First-principles data

Cs$_{2}$PtC$_{18}$H$_{18}$Cl$_{6}$ (space group #164) by r²SCAN+rVV10 → net magnetic moment μ 0.0 μB/atom
AcP (actinium phosphide) (space group #194) by DFT-r2SCAN → net magnetic moment μ 0.0 μB/atom
TlNbS$_{3}$ (space group #14) by r²SCAN+rVV10 → net magnetic moment μ 0.0 μB/atom
Mn3TaO8 (space group Immm) by DFT-HSE06 → net magnetic moment μ 0.0 μB/atom
Bi2PtTe4 (space group R-3m) by r²SCAN+D4 → net magnetic moment μ 0.0 μB/atom
Ba$_{4}$Bi$_{2}$Cd$_{2}$O$_{10}$(O$_{2}$) (space group #1) by r²SCAN+rVV10 → net magnetic moment μ 0.0 μB/atom
reidite (zirconium(IV) silicate) (space group #88) by DFT-r2SCAN → net magnetic moment μ 0.0 μB/atom
Ni$_{2}$Pt (space group #71) by DFT-r2SCAN → net magnetic moment μ 0.7 μB/atom
MoB$_{2}$S$_{4}$ (space group #166) by r²SCAN+rVV10 → net magnetic moment μ 0.0 μB/atom
Tl2S (space group P63/mmc) by optB86b-vdW → net magnetic moment μ 0.0 μB/atom
K$_{2}$NaWF$_{6}$ (space group #225) by r²SCAN+U (remark: the magnetic order is undecided) → net magnetic moment μ 0.3 μB/atom
orthorhombic LaInO3 (space group Pnma) by DFT-HSE06 → net magnetic moment μ 0.0 μB/atom